Calculated properties

Nb₂Hf₂Si₃Ge [Pm] | SevenNet-l3i5 (machine-learned potential) | heat of formation: -0.66 eV per atom
Zr2Ta3 [R-3m] | revTPSS | mean density of states in a window of roughly ±0.2 eV centred on E_F: 1.616 states/eV per atom
Cr₂KCs₂F₉ [P6₃/mmc] | PBE+U | unit-cell edge length a: 6.199 Å | length of lattice vector c: 15.62 Å
CdLi₃ [Fm3̄m] | DFT (LDA) | theoretical density: 3.343 g/cm³ | average nearest-neighbour interatomic distance: 2.780 Å | unit-cell edge length a: 6.421 Å | average of the 8 shortest interatomic distances from the Cd site: 2.780 Å
AlNaSiO₄ [P6₃] | mBJ (remark: doubtful) | directionally averaged hole effective mass (harmonic mean): 2.551 m₀
Sc2InGaSe6 [R3], +1% biaxial strain in the (0001) plane | DFT-r2SCAN | unit-cell edge length a: 6.836 Å | length of lattice vector c: 18.12 Å | theoretical density: 5.083 g/cm³ | average nearest-neighbour interatomic distance: 2.628 Å | shortest In–neighbor distance in the first coordination shell: 2.677 Å | first-shell In bond distance (max.): 2.930 Å
SrLi₄N₂ [I4₁/amd] | DFT-PBE | calculated E_g^dir: 1.268 eV
AlLuN₂ [I4₁/amd] | DFT-PBE | frequency of the lowest Γ-point optical mode (negative values denote imaginary frequencies): -245.1 cm-1 | average ε_∞: 7.354